First-principles data

crystal; symmetry; functional; electronic density of states near the Fermi level (within about 0.2 eV) [states/eV per atom]; avg. Fermi velocity v_F [10⁵ m/s]; Drude ħω_p (rms average over x, y and z) [eV]; direction-averaged resistivity scaling figure of merit (ρ_0λ) [10⁻¹⁶ Ω m²]
Ni1 Si1 Ta1; F-43m; r2SCAN meta-GGA; 0.696; 4.000; 4.714; 9.525